Simulation summary

[r²SCAN+rVV10] Li2SrThCl8 (space group #10): electron band mass = 40.00 m0
[r²SCAN+rVV10] TlCuPtCl6 (space group P312): electron band mass = 1.40 m0
[r²SCAN] thortveitite-type scandium disilicate: electron band mass = 2.20 m0
[r²SCAN] Li2MnSnS4 (space group Pna21): electron band mass = 1.40 m0
[r²SCAN+rVV10] CsRuS2 (space group #12): electron band mass = 3.50 m0
[r²SCAN+rVV10] CsCeGeSe4 (space group #4): electron band mass = 4.00 m0
[r²SCAN+rVV10] Be2ICl3 (space group #8): electron band mass = 0.69 m0
[r²SCAN] Li2ErTmS4 (space group #10): electron band mass = 0.48 m0
[r²SCAN+U] V2O3 (vanadium(III) oxide) (space group #45): electron band mass = 2.50 m0
[r²SCAN] Pb2ZrTiO6 (space group Cm): electron band mass = 1.70 m0
[r²SCAN+U] Mg3FeCr8O16 (space group #1): electron band mass = 3.00 m0
[r²SCAN+rVV10] CuAlGeTe4 (space group #82): electron band mass = 0.43 m0
[r²SCAN] RuP4 (space group C2/c): electron band mass = 1.00 m0
[r²SCAN+U] SrMg30CoO32 (space group #123): electron band mass = 26.00 m0
[r²SCAN+U] CrWF6 (space group #148): electron band mass = 2.50 m0
[r²SCAN+rVV10] GeAsTe (space group #52): electron band mass = 0.57 m0